Computed values

formula	space group	lab value	method	result
K3Ta3O6(BO3)2	P-62m	band gap 4.0 eV (tungsten bronze)	DD-r²SCANH with spin-orbit coupling	theoretical VBM–CBM gap 5.36 eV
CsCo2Se2	I4/mmm, no. 139	-	r2SCAN meta-GGA	ρ 5.81 g cm⁻³
Na2UTe2O10	C2/m, no. 12	-	r2SCAN meta-GGA	formation energy -1.87 eV per atom
La2CoRhO6	C2/m, no. 12	-	r²SCAN+U	largest atom-resolved magnetic moment 2.62 Bohr magnetons; magnetic polarization J 0.38 T; magnitude of the spin polarisation P at the Fermi energy 98 %; lowest energy among non-FM spin configurations, referenced to FM 6 meV per magnetic atom
CsLiPtSe3	C2/m, no. 12	-	DFT (PBE)	ρ 5.63 g cm⁻³; decomposition energy ΔE_d (compound minus competing phases) 73 meV atom⁻¹; atomization energy per atom 3.39 eV per atom
Li2GeN2	P21/c	-	r²SCAN+rVV10	modulus of rigidity 49 GPa; Young modulus 126 GPa
KB2H7	Imm2, no. 44	-	DFT (PBE)	theoretical direct band gap 6.12 eV
SrCuMnAsO6	C2, no. 5	-	r2SCAN meta-GGA	ρ 4.82 g cm⁻³; decomposition energy ΔE_d (compound minus competing phases) 135 meV atom⁻¹; atomization energy per atom 4.69 eV per atom